DFT results

rev-vdW-DF2 gives a sliding vdW homobilayer of GaS (0° twist, initial stacking AbbA BccB, final stacking AbbA CaaC) (vertical pressure P_z = 1 GPa, site labels in bottom-up order, uppercase anions) (remark: not checked against measurements; this method probably binds layers somewhat too strongly) a sliding energy barrier of 21.15 meV per unit cell and a barrier height per unit area along the sliding path of 1.884 meV Å⁻².